Calculations on one impact of a neutral 15 eV Ar atom on (100) surface of silicon, initially bare with p(2×2) buckled dimers, after addition of 13.5 fluorine atoms per square nanometer (incident along the normal, aimed at a point 0.1 Å from the highest atom, which is F, on a line that passes 0.10 Å from F 1.0 Å above the top and 1.01 Å from Si 0.2 Å below the top, slab at 0 K) with r2SCAN meta-GGA (remark: not checked against measurements; one trajectory, not a mean) yield a residual energy change ΔE (relaxed slab and departed species at rest minus unperturbed slab and free projectile) of 3.63 eV.